Calculations on an O atom (neighbours Ga at 1.94 Å (which has 5 O), Zn at 2.00 Å (4 O), Zn at 2.00 Å (4 O), Ga at 2.05 Å (4 O); 2.39 Å from the defect) at interstitial H (charge -1; as H on metal; nearest metals Ga at 1.7 Å, Zn at 1.9 Å, Ga at 2.4 Å, Ga at 2.6 Å and Ga at 3.2 Å) in melt-quenched amorphous InGaZnO4 (quench rate 3 K/ps) with r²SCAN ΔSCF (remark: not checked against measurements; a learned potential made the glass; usually not the lowest form at this charge; without the cell's charged background, about 0.2 eV higher per unit of positive charge) yield a XPS chemical shift ΔE_b of the O 1s level relative to its mean in the defect-free film of -0.26 eV.